Simulation summary

Within DFT (PBEsol), substitutional Ti on the Zr site at a prismatic ⟨a⟩ edge dislocation in zirconium [P63/mmc] (b = 1/3⟨11-20⟩, line direction [0001], slip plane (1-100), one defect per 10.2 Å of dislocation line) is found to have a bulk value of the shortest Ti bond length of 3.10 Å and a Löwdin partial charge of Ti in bulk material of 0.42 e.
Intact adsorbed BF3 on bare MgO(100) (coverage 0.71 per nm²) was studied in r2SCAN on r2SCAN+rVV10 geometries, where its vacuum level (VL) shift due to the adsorbate, referenced to the adsorbate-free surface equals 0.71 eV.
Within r2SCAN with half a core hole, an O atom (of a hydroxyl; neighbours Ga at 1.85 Å (which has 4 O), In at 2.11 Å (5 O); H at 1.020 Å; 1.02 Å from the defect) at interstitial H (charge +1; as a hydroxyl; nearest metals In at 2.4 Å, Ga at 2.5 Å, Ga at 2.6 Å, Ga at 2.8 Å and Ga at 3.0 Å) in amorphous 1:4:1 indium-gallium-zinc oxide (1 eV line broadening, absolute energy scale set by the measured peak of ZnO) (remark: such values missed their lab check; a learned potential made the glass) is found to have a leading-edge position of the O K-edge XAS at σ_abs = 0.25 Mb of 533.55 eV, an O K-edge absorption centroid position in the 528–548 eV window of 540.53 eV, a location of the 1st of 3 maxima in the O K-edge absorption cross-section of 536.4 eV, an E_peak (O K-edge XAS, 2nd of 3 peaks) of 540.6 eV and an energy of the 3rd of 3 peaks in the O K-edge XAS spectrum of 543.1 eV.
N replacing O in theta-aluminium oxide (3-fold Al-coordinated O site, mean distance 1.79 Å, total magnetic moment 1 μB for q = 0 and 0 μB for q = -1, metastable configuration for q = -1) was studied in DD-r2SCAN (remark: such values missed their lab check), where its Franck–Condon relaxation energy in charge state 0 after a vertical transition from charge state -1 equals 1.38 eV, its S (q = 0, from the q = -1 geometry) equals 19, its effective vibrational energy ħΩ of the charge 0 state along the 0/-1 configuration coordinate equals 67 meV, its Franck–Condon relaxation energy in charge state -1 after a vertical transition from charge state 0 equals 1.40 eV, its S (q = -1, from the q = 0 geometry) equals 18 and its effective vibrational energy ħΩ of the charge -1 state along the 0/-1 configuration coordinate equals 71 meV.
Within harmonic transition-state theory on rev-vdW-DF2, the reaction AlH(acac)* → Al(acac)* + H* on Al/Ru-terminated RuAl(110) (acac: acetylacetonate) (remark: this method missed its lab check on barriers) is found to have a log10(k_f/s⁻¹) at 200 °C of 11.2, a log10(k_f/s⁻¹) at 300 °C of 11.6 and a log10(k_f/s⁻¹) at 400 °C of 11.9.
Within r2SCAN+rVV10, a C atom (bonded to 3 H and N) of intact adsorbed HNEtMe on pristine Rh(111) (surface coverage 1.01 nm⁻²) is found to have a smallest bonded C–H distance of 1.09 Å, a longest C–H bond of 1.10 Å, a bond distance R(C–N) of 1.47 Å and a vertical distance above the highest heavy atom of the adsorbate-free surface of 3.0 Å.
A Ga atom (with a share of the trapped electrons; neighbours O at 1.86, 1.88 and 1.96 Å; nearest metal Ga at 2.46 Å; 1.48 Å from the defect) at an O vacancy (charge 0; the missing O was bonded to 3 Ga; nearest metals Ga at 1.5 Å, Ga at 1.9 Å, Ga at 2.2 Å, Ga at 3.1 Å and Zn at 3.4 Å) in amorphous Ga-Zn-O with Ga:Zn = 2:1 was studied in DFT (r2SCAN) (remark: such values missed their lab check; a learned potential made the glass; includes a lasting rearrangement of the glass), where its C_Q (e²qQ/h) of ⁷¹Ga equals -31.0 MHz and its asymmetry parameter η of the electric field gradient tensor equals 0.23.
An O atom (bonded to 2 In and 1 Ga; 2.99 Å from the defect) at an O vacancy (charge 0; the missing O was bonded to 3 Ga; nearest metals Ga at 1.4 Å, Ga at 1.9 Å, Ga at 2.3 Å, In at 3.4 Å and Ga at 3.7 Å) in amorphous In-Ga-O with In:Ga = 1:1 was studied in LAK on r2SCAN geometries (remark: such values missed their lab check; a learned potential made the glass), where its ¹⁷O C_Q equals 4.29 MHz.
An O atom (neighbours Ga at 1.85 Å (which has 4 O), Ga at 1.94 Å (5 O), Ga at 2.05 Å (5 O); 2.5 Å from the defect) at an O vacancy (charge +2; the missing O was bonded to 3 Ga; nearest metals Ga at 2.2 Å, Ga at 2.5 Å, Ga at 2.5 Å, Ga at 3.0 Å and Ga at 3.6 Å) in amorphous Ga2O3 (a-Ga2O3) (1 eV line broadening, absolute energy scale set by the measured peak of ZnO) was studied in LAK with a full core hole on r2SCAN geometries (remark: such values missed their lab check; a learned potential made the glass), where its leading-edge position of the O K-edge XAS at σ_abs = 0.25 Mb equals 531.92 eV, its O K-edge absorption centroid position in the 528–548 eV window equals 538.49 eV, its location of the 1st of 3 maxima in the O K-edge absorption cross-section equals 534.0 eV, its E_peak (O K-edge XAS, 2nd of 3 peaks) equals 538.8 eV and its energy of the 3rd of 3 peaks in the O K-edge XAS spectrum equals 541.4 eV.
An Au–Bi defect pair (Au_{Si}–Bi_{Si}) in diamond cubic elemental silicon (charge +1, spin 3/2, about C3v symmetry, nucleus: Si with 4 Si at 2.35 to 2.36 Å, 5.92 Å from the atom with the most spin, mean of 6 alike) was studied in DD-PBE0 on HSE06 geometries (remark: the ground state is unsure), where its net spin within the atom's Voronoi cell equals 0.032 electrons.
Within hybrid DFT (HSE06), C on N's site next to Ca on Al's site in wurtzite AlN [P63mc] (charge +1, spin 1/2, about Cs symmetry, nucleus: N with 4 Al at 1.87 to 1.90 Å, 5.18 Å from the atom with the most spin) (remark: this charge is never the stable one) is found to have an a_iso(¹⁴N) of -4.84 MHz, a ¹⁴N anisotropic hyperfine constant b (A∥ = a + 2b) of -2.49 MHz, a C_Q(¹⁴N) of 0.41 MHz, a η_Q of 0.52, a net spin within the atom's Voronoi cell of -0.048 electrons and a site-projected net spin of s character (PAW sphere) of -0.002 electrons.
Within hybrid DFT (HSE06), Te on As's site next to a vacancy of Al in zinc-blende AlAs [F-43m] (in its lowest form at each charge) (remark: not checked against measurements) is found to have a hydrostatic strain-induced shift in formation energy for charge state q = -1 at ΔV/V = -1.5%, with E_F at the valence band maximum of -15 meV, a hydrostatic strain-induced shift in formation energy for charge state q = -1 at ΔV/V = +1.5%, with E_F at the valence band maximum of -2 meV, a formation energy relative to the unstrained crystal at +2% biaxial strain in the (001) plane, most stable orientation, defect charge -1, Fermi energy at the valence band edge of -174 meV, a change in defect formation energy at -1% strain under uniaxial stress along [110] for charge state -1, most favorable orientation, Fermi level at the VBM of -87 meV and a change in defect formation energy at +1% strain under uniaxial stress along [110] for charge state -1, most favorable orientation, Fermi level at the VBM of -57 meV.
Within LC-ωPBE-D3(BJ)/SMD//B3LYP-D4, the aqueous cleavage of the Ti-N bond of Ti(OOH)(OH)2-NHTi(OH)3 (a cluster model of titanium nitride in peroxide) by F⁻ (plus 3 explicit H2O, etchant conc. 1 M, route beginning with attachment of the incoming group to the metal) (remark: this method missed its lab check; the change with temperature is unreliable; the metal has fewer neighbors than in many solids, so may react far more easily than its film; the metal may hold too few waters; ωB97M-V's barriers on metals are below measured ones; forms with a further bridge, which can be much lower, were left out) is found to have a log10 k (Eyring, per bond, k in s⁻¹, 80 °C, 1 M etchant) of 6.1.
Within DFT (r2SCAN), one additional He atom incorporated in an amorphous WN matrix (cell average, transition state limiting the easiest long-range path) (remark: a learned potential made the glass) is found to have a closest host-atom distance from He of 1.88 Å and a coordination of He of 4.7.
One impact of a neutral 25 eV Ne atom on amorphous SiO2 with free OH at a surface density of 1.4 groups/nm² (perpendicular impact on a slab at 0 K, lateral offsets of 0.34 Å from O lying 0.6 Å below the uppermost host atom and 1.46 Å from Si lying 1.2 Å below it, depth negative above that atom) was studied in r2SCAN molecular dynamics (remark: the total energy wasn't well conserved; one trajectory, not a mean; a learned potential made the glass), where its kinetic energy (KE) of the substrate atoms at a simulation time of 365.4 fs equals 7.16 eV.
Within r2SCAN + Kubo-Greenwood on PBEsol geometries, randomly distributed substitutional Ni on Al sites in scandium trialuminide [Pm-3m] (mean over directions with stationary atoms, defect-to-lattice-site ratio 2.9:100, or 4% of the aluminum positions) is found to have a ρ_0 of 26.4 micro-ohm cm and a ratio of residual resistivity ρ_0 to defect content of 9.2 μΩ cm per % of sites.